First-principles data

monoclinic AlBeN2PSi (Cc, No. 9) by r²SCAN -> mean electronic relative permittivity 6.393, long-wavelength refractive index (mean over directions) 2.528
In2GaAlP4 (I-4) by GGA-PBEsol -> mean electronic relative permittivity 10.24, long-wavelength refractive index (mean over directions) 3.200
triclinic SSe2Y2 (P-1, No. 2) by r2SCAN+D3(BJ) -> mean electronic relative permittivity 5.996, long-wavelength refractive index (mean over directions) 2.449
monoclinic AuRbSeTe2 (C2/c, No. 15) by r²SCAN (remark: doubtful) -> mean electronic relative permittivity 9.017, long-wavelength refractive index (mean over directions) 3.003
orthorhombic InO3P (Cmc21, No. 36) by GGA-PBEsol -> mean electronic relative permittivity 4.232, long-wavelength refractive index (mean over directions) 2.057
rhombohedral CdSeTe3Zn3 (R3m, No. 160), at 4 GPa by GGA-PBEsol (remark: doubtful) -> mean electronic relative permittivity 8.593, long-wavelength refractive index (mean over directions) 2.931
orthorhombic Mg2N3Ta (Cmc21, No. 36) by GGA-PBEsol -> mean electronic relative permittivity 5.328, long-wavelength refractive index (mean over directions) 2.308
monoclinic BrCl3LiRbTl2 (Pm, No. 6) by EV93 -> mean electronic relative permittivity 3.009, long-wavelength refractive index (mean over directions) 1.735